DFT results

crystal & symmetry & case & method & remark & result \\
\hline
BaVBr6 & R-3 & - & HSE06 & - & largest atomic spin magnetic moment 1.113 μB \\
Mn$_{6}$S$_{4}$SeTe & Cm & under uniaxial strain of +1.5% in the [001] direction, other dimensions fixed & HSE06 & not the ground state & largest atomic spin magnetic moment 4.612 μB; strain energy E$_{s}$ 1.426 meV per atom; σ (uniaxial, tension positive) 1.218 GPa \\
TlCoF$_{3}$ & P4/mmm & - & SCAN & - & largest atomic spin magnetic moment 2.762 μB \\
LaMnSbO$_{6}$ & P312 & (0001) plane strained biaxially by -2% & rVV10+U & - & largest atomic spin magnetic moment 2.870 μB; strain energy E$_{s}$ 9.046 meV per atom; avg. in-plane stress (+ = tension) -5.366 GPa \\
Sr$_{2}$FeNbO$_{6}$ & Fm$\bar{3}$m & - & LAK & - & largest atomic spin magnetic moment 4.171 μB \\
Co$_{3}$CuIn$_{4}$ & P3m1 & - & r2SCAN+rVV10 & - & largest atomic spin magnetic moment 2.043 μB \\
Cs$_{2}$LiCrH$_{6}$ & P$\bar{3}$m1 & alternating spin-up and spin-down (0001) planes & vdW-DF2 & - & largest atomic spin magnetic moment 2.667 μB \\
MnBiO4 & I41/amd & spins parallel & PBEsol+SOC & - & largest atomic spin magnetic moment 1.665 μB; maximum absolute local orbital moment 0.048 μB \\
HNiOCl & Cm & spins parallel & BLYP & - & largest atomic spin magnetic moment 1.537 μB \\
SrCrF6 & R-3m & - & BLYP & - & largest atomic spin magnetic moment 1.838 μB \\
NpI$_{3}$ & P6$_{3}$/m & - & HSE06 & not the ground state & largest atomic spin magnetic moment 3.984 μB \\
NpF4 & I41/amd & - & HSE06 & - & largest atomic spin magnetic moment 2.594 μB \\